crystal; case; theory; remark; result
InSb:Mg (F-43m, N_Mg = 4.5×10²⁰ cm⁻³, 3.12% of In sites); neutral dopant repeated periodically, cell clamped at the dopant-free r2SCAN+rVV10 lattice, SO coupling ignored; TASK on r2SCAN geometries; the same calculation in HSE06 missed its lab check; "calculated change in the band gap (undoped host with as many holes in jellium) 0.003 eV; rise of the absorption edge (undoped host with as many holes in jellium) 0.410 eV; optical effective mass (undoped host with as many holes in jellium) 0.364 m_e; unscreened plasma energy (undoped host with as many holes in jellium) 1.31 eV"
gaseous MgCpBr; name: bromo(cyclopentadienyl)magnesium; G0W0@ωB97X-D3(BJ)//ωB97X-D3(BJ); not checked against measurements; "binding energy of occupied level 8 (counted from the highest, with levels of like energy grouped) 18.5 eV; binding energy of occupied level 9 (counted from the highest, with levels of like energy grouped) 22.8 eV; binding energy of occupied level 10 (counted from the highest, with levels of like energy grouped) 23.0 eV; binding energy of occupied level 11 (counted from the highest, with levels of like energy grouped) 27.5 eV"
adsorbate-free Ru(0001); "surface Ru atom (bonded to 9 Ru, and to C and Mo of the adsorbate; level with the adsorbate-free surface's top heavy atom) beside intact adsorbed Mo(C6H6)2, adsorbed at an areal density of 0.99/nm²"; r2SCAN on r2SCAN+rVV10 geometries; "partly dissociated, with a bond stretched by over 18%; at best metastable, as a reacted form is lower"; "Bader charge of Ru (ground state) 0.01 e; Bader charge of Ru (with the core hole, counting its charge) -0.26 e"
bare Ge(100) in the p(2×2) buckled-dimer reconstruction; "C atom (in C6H18N3Sn; bonded to 3 H and N; one of 6 alike) of the adsorbed product of the step Sn(NMe2)4 → Sn(NMe2)3* + NMe2*, adsorbed at an areal density of 0.78/nm²"; HSE06 ΔSCF on r2SCAN+rVV10 geometries; "its lab check passed, but had no case like this; the product may have lower forms"; core-level C 1s binding energy (from the vacuum level of the adsorbate-free surface, calibrated to one measured line) 290.82 eV